Calculated properties

crystal; case; theory; remark; result
near-interface O vacancy in Si4O5N2/Si(001); 2.7 Å into the amorphous Si4O5N2 from interface 2, at a site bonded to 2 Si; r2SCAN; "one site in one model; one charge is only metastable; a lower state of another sort isn't counted; the same calculation in HSE06 missed its lab check"; "transition level above valence band of Si (+2/+1) -0.73 eV; transition level above valence band of Si (+2/0) -0.76 eV"
interstitial H atom close to the interface between SiO2 and Si(001) (model no. 3); 5.6 Å into the amorphous SiO2 from interface 1, bonded to 1 O at charge +1, bonded to 1 Si at charge -1; TASK; "one site in one model; its depth differs with its charge; the same calculation in HSE06 missed its lab check"; transition level above valence band of Si (+1/-1) 0.50 eV
dangling bond of Si3≡Si• type near the Si(001)/HfO2 interface; 0.6 Å into the Si from interface 1, the upper (001) face of Si against HfO2; HISS; "one site in one model; the same calculation in HSE06 failed its lab check"; transition level above valence band of Si (0/-1) 1.19 eV
an O vacancy with added 2 H near the interface of Al2O3 on Si(001); 0.2 Å into the amorphous Al2O3 from interface 1, the upper (001) face of Si against Al2O3; r2SCAN; "one site in one model; one charge is only metastable; the passivant doesn't stay bonded at the defect; includes a wider rearrangement of the stack; its depth differs with its charge; the same calculation in HSE06 missed its lab check"; transition level above valence band of Si (+2/0) -0.18 eV
near-interface N vacancy in Si3N4/Si(001); 4.3 Å into the amorphous Si3N4 from interface 2, at a site bonded to 3 Si; HSE06; "one site in one model; one charge is only metastable; this method missed its lab check"; "transition level above valence band of Si (0/-1) 1.43 eV; transition level below conduction band of Si (0/-1) -0.30 eV; transition level above valence band of amorphous Si3N4 (0/-1) 2.96 eV; transition level below conduction band of amorphous Si3N4 (0/-1) 1.49 eV"
an O vacancy near the interface of HfO2/SiO2 on Si(110); 4.8 Å into the amorphous HfO2 from interface 2, the first interface of SiO2 with HfO2, at a site bonded to 3 Hf; TASK; "one site in one model; one charge is only metastable; not converged with the cell's size; a lower structure may be missing; the same calculation in HSE06 missed its lab check"; transition level above valence band of Si (+2/+1) 1.11 eV
Si DB with Si_2O backbonding near the interface of ZrO2/SiO2/Si(001); 0.6 Å into the Si from interface 1, the upper (001) face of Si against SiO2; r2SCAN; "one site in one model; one charge is only metastable; the same calculation in HSE06 failed its lab check"; transition level above valence band of Si (0/-1) 1.07 eV
V_O near an interface of Hf0.5Zr0.5O2/SiO2/Si(001); 3.7 Å into the amorphous Hf0.5Zr0.5O2 from interface 3, the second interface of SiO2 with Hf0.5Zr0.5O2, at a site bonded to 2 Hf + 1 Zr; HSE06; "one site in one model; a lower structure may be missing; this method missed its lab check"; "transition level above valence band of Si (+2/0) 0.62 eV; transition level below conduction band of Si (+2/0) 0.51 eV; transition level above valence band of amorphous Hf0.5Zr0.5O2 (+2/0) 3.85 eV; transition level below conduction band of amorphous Hf0.5Zr0.5O2 (+2/0) 1.46 eV; transition level above valence band of amorphous SiO2 (+2/0) 4.48 eV; transition level below conduction band of amorphous SiO2 (+2/0) 2.99 eV"
near-interface O vacancy in Si2N2O/Si(001); 2.8 Å into the amorphous Si2N2O from interface 2, at a site bonded to 2 Si; r2SCAN; "one site in one model; a metastable level in HSE06; the same calculation in HSE06 missed its lab check"; transition level above valence band of Si (+2/+1) 0.39 eV